Computed values

[MACE-MPA-0 (machine-learned potential)] PNi2GaO6 (R3, No. 146): second-order elastic constant C44 = 65.42 GPa, ν_VRH = 0.312, polycrystalline longitudinal elastic wave velocity v_l = 7.483 km s⁻¹, polycrystalline shear wave velocity = 3.915 km s⁻¹, θ_D^el = 619.9 K
[r²SCAN] RbAg2AuS2 (C2/c): formation energy per atom = -0.5 eV atom⁻¹